DFT results

Within ωB97X-D3(BJ), the gas-phase ligand exchange HfHCl3 + AlH3 → HfH2Cl2 + AlH2Cl is found to have a length of the newly formed Hf–H bond in the first product of 1.84 Å, a Mayer bond order between the newly bonded Hf and H atoms in the first product of 0.97, a first product's Hirshfeld charge on hafnium of 0.69 e, a r_Al–Cl (new bond in product 2) of 2.10 Å, a Mayer bond order of the new Al-Cl bond in the second product of 1.18 and a charge on the aluminum centre in the second product by Hirshfeld partitioning of 0.52 e.